First-principles data

ordered AlP0.2As0.6Sb0.2(010) (space group Cm, no. 8), 4.1 Å thick film | DFT-LDA (remark: doubtful: it includes the strain energy of another functional's geometry) | surface energy per unit area: 0.7 J/m²